Computed values

| crystal | symmetry | system | method | avg. NN distance r_NN [Å] | average Ti-site bond length (5 nearest neighbors) [Å] |
|---|---|---|---|---|---|
| BaTiN2 | P4/nmm, #129 | at the lattice parameters of BaHfN2 | r2SCAN meta-GGA | 2.181 | 2.092 |